Computed values

compound  symmetry  method  enthalpy of formation [eV atom⁻¹]  measured
TiO  P1, No. 1  r2SCAN+U  -2.6  TiO (phase not stated): formation enthalpy -518 kJ/mol (298 K)
Na8Sn4O11  P1, No. 1  DFT-r2SCAN  -1.8  -
YMg10Ag2  Fmmm, No. 69  DFT-r2SCAN  -0.1  -
PbEuTe2  P4/mmm, No. 123  r2SCAN+rVV10  -1.2  -